DFT results

formula & space group & functional & result \\
\hline
Ca3GaIn & No. 63 & DFT (r2SCAN) & plasma frequency 4.41 eV; root-mean-square Fermi velocity 7.32 ×10⁵ m/s; ρ_0 × λ 20.0 ×10⁻¹⁶ Ω m²; lowest plasma frequency ω_p 3.79 eV; largest principal value of ω_p 4.70 eV; product of resistivity and electron mean free path along the most favourable axis 18.4 ×10⁻¹⁶ Ω m² \\
AlGa10Mg6 & No. 162 & DFT (r2SCAN) & plasma frequency 6.92 eV; root-mean-square Fermi velocity 9.78 ×10⁵ m/s; ρ_0 × λ 10.6 ×10⁻¹⁶ Ω m²; lowest plasma frequency ω_p 6.85 eV; largest principal value of ω_p 7.06 eV; product of resistivity and electron mean free path along the most favourable axis 10.2 ×10⁻¹⁶ Ω m² \\
CuGe3LaSr & No. 69 & DFT (r2SCAN) & plasma frequency 2.93 eV; root-mean-square Fermi velocity 4.16 ×10⁵ m/s; ρ_0 × λ 25.8 ×10⁻¹⁶ Ω m²; lowest plasma frequency ω_p 1.94 eV; largest principal value of ω_p 3.34 eV; product of resistivity and electron mean free path along the most favourable axis 19.7 ×10⁻¹⁶ Ω m² \\
Bi2O6ScSr & No. 146 & DFT (r2SCAN) & plasma frequency 0.49 eV; root-mean-square Fermi velocity 1.64 ×10⁵ m/s; ρ_0 × λ 374 ×10⁻¹⁶ Ω m²; lowest plasma frequency ω_p 0.45 eV; largest principal value of ω_p 0.55 eV; product of resistivity and electron mean free path along the most favourable axis 318 ×10⁻¹⁶ Ω m² \\
In2Pt2RhY3Zn & No. 38 & DFT (r2SCAN) & plasma frequency 3.75 eV; root-mean-square Fermi velocity 4.10 ×10⁵ m/s; ρ_0 × λ 15.6 ×10⁻¹⁶ Ω m²; lowest plasma frequency ω_p 3.17 eV; largest principal value of ω_p 4.51 eV; product of resistivity and electron mean free path along the most favourable axis 10.7 ×10⁻¹⁶ Ω m² \\
ordered Pt3In0.75Al0.25 & No. 123 & DFT (r2SCAN) & plasma frequency 4.24 eV; root-mean-square Fermi velocity 3.78 ×10⁵ m/s; ρ_0 × λ 11.5 ×10⁻¹⁶ Ω m²; lowest plasma frequency ω_p 3.69 eV; largest principal value of ω_p 4.48 eV; product of resistivity and electron mean free path along the most favourable axis 10.3 ×10⁻¹⁶ Ω m² \\
Ge6Nb10P & No. 162 & DFT (r2SCAN) & plasma frequency 2.62 eV; root-mean-square Fermi velocity 2.94 ×10⁵ m/s; ρ_0 × λ 23.3 ×10⁻¹⁶ Ω m²; lowest plasma frequency ω_p 2.61 eV; largest principal value of ω_p 2.64 eV; product of resistivity and electron mean free path along the most favourable axis 22.2 ×10⁻¹⁶ Ω m² \\
InIr5Mg2Si2 & No. 127 & DFT (r2SCAN) & plasma frequency 4.41 eV; root-mean-square Fermi velocity 6.52 ×10⁵ m/s; ρ_0 × λ 17.4 ×10⁻¹⁶ Ω m²; lowest plasma frequency ω_p 2.70 eV; largest principal value of ω_p 6.61 eV; product of resistivity and electron mean free path along the most favourable axis 8.08 ×10⁻¹⁶ Ω m² \\
Al2MgPt & No. 63 & DFT (r2SCAN) & plasma frequency 6.10 eV; root-mean-square Fermi velocity 8.75 ×10⁵ m/s; ρ_0 × λ 12.3 ×10⁻¹⁶ Ω m²; lowest plasma frequency ω_p 4.30 eV; largest principal value of ω_p 7.03 eV; product of resistivity and electron mean free path along the most favourable axis 9.67 ×10⁻¹⁶ Ω m² \\
Fe2Ni3Pt2 & No. 12 & DFT (r2SCAN) & plasma frequency 5.06 eV; root-mean-square Fermi velocity 3.70 ×10⁵ m/s; ρ_0 × λ 10.1 ×10⁻¹⁶ Ω m²; lowest plasma frequency ω_p 4.60 eV; largest principal value of ω_p 5.56 eV; product of resistivity and electron mean free path along the most favourable axis 8.26 ×10⁻¹⁶ Ω m² \\
Zr4SbAs2P & P-6m2 & DFT (r2SCAN) & plasma frequency 2.55 eV; root-mean-square Fermi velocity 4.38 ×10⁵ m/s; ρ_0 × λ 36.3 ×10⁻¹⁶ Ω m²; lowest plasma frequency ω_p 1.88 eV; largest principal value of ω_p 2.83 eV; product of resistivity and electron mean free path along the most favourable axis 29.9 ×10⁻¹⁶ Ω m² \\
CaGa5Pt2 & No. 71 & DFT (r2SCAN) & plasma frequency 5.18 eV; root-mean-square Fermi velocity 8.76 ×10⁵ m/s; ρ_0 × λ 17.0 ×10⁻¹⁶ Ω m²; lowest plasma frequency ω_p 4.60 eV; largest principal value of ω_p 5.69 eV; product of resistivity and electron mean free path along the most favourable axis 13.9 ×10⁻¹⁶ Ω m² \\
Co2La5Mg & No. 71 & DFT (r2SCAN) & plasma frequency 3.05 eV; root-mean-square Fermi velocity 3.41 ×10⁵ m/s; ρ_0 × λ 20.1 ×10⁻¹⁶ Ω m²; lowest plasma frequency ω_p 2.77 eV; largest principal value of ω_p 3.42 eV; product of resistivity and electron mean free path along the most favourable axis 17.6 ×10⁻¹⁶ Ω m² \\
B4Cr3Mo2 & No. 14 & DFT (r2SCAN) & plasma frequency 2.84 eV; root-mean-square Fermi velocity 2.26 ×10⁵ m/s; ρ_0 × λ 14.8 ×10⁻¹⁶ Ω m²; lowest plasma frequency ω_p 2.28 eV; largest principal value of ω_p 3.30 eV; product of resistivity and electron mean free path along the most favourable axis 11.1 ×10⁻¹⁶ Ω m² \\
BaMgAl & I4/mmm & DFT (r2SCAN) & plasma frequency 3.00 eV; root-mean-square Fermi velocity 4.33 ×10⁵ m/s; ρ_0 × λ 25.7 ×10⁻¹⁶ Ω m²; lowest plasma frequency ω_p 1.20 eV; largest principal value of ω_p 3.58 eV; product of resistivity and electron mean free path along the most favourable axis 18.2 ×10⁻¹⁶ Ω m² \\
CoGaZn2 & No. 59 & DFT (r2SCAN) & plasma frequency 3.34 eV; root-mean-square Fermi velocity 3.65 ×10⁵ m/s; ρ_0 × λ 17.2 ×10⁻¹⁶ Ω m²; lowest plasma frequency ω_p 2.90 eV; largest principal value of ω_p 3.94 eV; product of resistivity and electron mean free path along the most favourable axis 12.9 ×10⁻¹⁶ Ω m² \\
gallium bismide & No. 12 & r2SCAN+rVV10 & plasma frequency 8.73 eV; root-mean-square Fermi velocity 14.0 ×10⁵ m/s; ρ_0 × λ 9.49 ×10⁻¹⁶ Ω m²; lowest plasma frequency ω_p 6.03 eV; largest principal value of ω_p 9.86 eV; product of resistivity and electron mean free path along the most favourable axis 7.68 ×10⁻¹⁶ Ω m² \\
Au3In4 & No. 12 & DFT (r2SCAN) & plasma frequency 6.96 eV; root-mean-square Fermi velocity 10.8 ×10⁵ m/s; ρ_0 × λ 11.6 ×10⁻¹⁶ Ω m²; lowest plasma frequency ω_p 5.62 eV; largest principal value of ω_p 7.55 eV; product of resistivity and electron mean free path along the most favourable axis 10.3 ×10⁻¹⁶ Ω m² \\
RhTe2Y6 & No. 189 & r2SCAN+rVV10 & plasma frequency 1.89 eV; root-mean-square Fermi velocity 2.29 ×10⁵ m/s; ρ_0 × λ 34.2 ×10⁻¹⁶ Ω m²; lowest plasma frequency ω_p 1.43 eV; largest principal value of ω_p 2.58 eV; product of resistivity and electron mean free path along the most favourable axis 19.9 ×10⁻¹⁶ Ω m² \\
AgAl2La & No. 166 & DFT (r2SCAN) & plasma frequency 3.55 eV; root-mean-square Fermi velocity 4.44 ×10⁵ m/s; ρ_0 × λ 18.5 ×10⁻¹⁶ Ω m²; lowest plasma frequency ω_p 3.02 eV; largest principal value of ω_p 3.79 eV; product of resistivity and electron mean free path along the most favourable axis 16.8 ×10⁻¹⁶ Ω m² \\
BiCoGaLa2 & No. 123 & r2SCAN+rVV10 & plasma frequency 3.75 eV; root-mean-square Fermi velocity 5.78 ×10⁵ m/s; ρ_0 × λ 20.8 ×10⁻¹⁶ Ω m²; lowest plasma frequency ω_p 3.44 eV; largest principal value of ω_p 3.89 eV; product of resistivity and electron mean free path along the most favourable axis 19.5 ×10⁻¹⁶ Ω m² \\
AgSn2Sr3 & No. 62 & DFT (r2SCAN) & plasma frequency 1.96 eV; root-mean-square Fermi velocity 2.49 ×10⁵ m/s; ρ_0 × λ 37.9 ×10⁻¹⁶ Ω m²; lowest plasma frequency ω_p 1.00 eV; largest principal value of ω_p 3.03 eV; product of resistivity and electron mean free path along the most favourable axis 18.6 ×10⁻¹⁶ Ω m² \\
C3S3Ta4V2 & No. 15 & DFT (r2SCAN) & plasma frequency 2.48 eV; root-mean-square Fermi velocity 2.82 ×10⁵ m/s; ρ_0 × λ 24.7 ×10⁻¹⁶ Ω m²; lowest plasma frequency ω_p 1.52 eV; largest principal value of ω_p 2.85 eV; product of resistivity and electron mean free path along the most favourable axis 18.8 ×10⁻¹⁶ Ω m² \\
Ag2CuPd & No. 216 & DFT (r2SCAN) & plasma frequency 7.01 eV; root-mean-square Fermi velocity 10.6 ×10⁵ m/s; ρ_0 × λ 10.8 ×10⁻¹⁶ Ω m² \\
La2NiAl7Ge4 & P-421m & DFT (r2SCAN) & plasma frequency 2.34 eV; root-mean-square Fermi velocity 4.24 ×10⁵ m/s; ρ_0 × λ 43.3 ×10⁻¹⁶ Ω m²; lowest plasma frequency ω_p 0.98 eV; largest principal value of ω_p 2.78 eV; product of resistivity and electron mean free path along the most favourable axis 31.8 ×10⁻¹⁶ Ω m² \\
AlMnRuV & No. 99 & DFT (r2SCAN) & plasma frequency 3.33 eV; root-mean-square Fermi velocity 2.65 ×10⁵ m/s; ρ_0 × λ 15.1 ×10⁻¹⁶ Ω m²; lowest plasma frequency ω_p 1.59 eV; largest principal value of ω_p 3.92 eV; product of resistivity and electron mean free path along the most favourable axis 11.3 ×10⁻¹⁶ Ω m² \\
Ni5Sb & No. 67 & DFT (r2SCAN) & plasma frequency 2.48 eV; root-mean-square Fermi velocity 1.54 ×10⁵ m/s; ρ_0 × λ 14.3 ×10⁻¹⁶ Ω m²; lowest plasma frequency ω_p 1.74 eV; largest principal value of ω_p 2.93 eV; product of resistivity and electron mean free path along the most favourable axis 10.8 ×10⁻¹⁶ Ω m² \\
CuMnNaSSe2 & No. 63 & DFT (r2SCAN) & plasma frequency 2.40 eV; root-mean-square Fermi velocity 3.72 ×10⁵ m/s; ρ_0 × λ 33.3 ×10⁻¹⁶ Ω m²; lowest plasma frequency ω_p 1.62 eV; largest principal value of ω_p 2.95 eV; product of resistivity and electron mean free path along the most favourable axis 22.6 ×10⁻¹⁶ Ω m² \\
CaGe2PdZn & No. 119 & DFT (r2SCAN) & plasma frequency 5.10 eV; root-mean-square Fermi velocity 8.13 ×10⁵ m/s; ρ_0 × λ 15.8 ×10⁻¹⁶ Ω m²; lowest plasma frequency ω_p 4.99 eV; largest principal value of ω_p 5.31 eV; product of resistivity and electron mean free path along the most favourable axis 14.0 ×10⁻¹⁶ Ω m² \\
Ti8MnSn2 & Immm & DFT (r2SCAN) & plasma frequency 1.80 eV; root-mean-square Fermi velocity 1.92 ×10⁵ m/s; ρ_0 × λ 32.3 ×10⁻¹⁶ Ω m²; lowest plasma frequency ω_p 1.47 eV; largest principal value of ω_p 2.29 eV; product of resistivity and electron mean free path along the most favourable axis 22.0 ×10⁻¹⁶ Ω m² \\
Cr4W3 & No. 139 & DFT (r2SCAN) & plasma frequency 3.48 eV; root-mean-square Fermi velocity 5.16 ×10⁵ m/s; ρ_0 × λ 22.2 ×10⁻¹⁶ Ω m²; lowest plasma frequency ω_p 2.68 eV; largest principal value of ω_p 3.82 eV; product of resistivity and electron mean free path along the most favourable axis 18.4 ×10⁻¹⁶ Ω m² \\
B2CoTa2 & No. 127 & DFT (r2SCAN) & plasma frequency 2.83 eV; root-mean-square Fermi velocity 3.28 ×10⁵ m/s; ρ_0 × λ 21.6 ×10⁻¹⁶ Ω m²; lowest plasma frequency ω_p 2.69 eV; largest principal value of ω_p 3.10 eV; product of resistivity and electron mean free path along the most favourable axis 18.3 ×10⁻¹⁶ Ω m² \\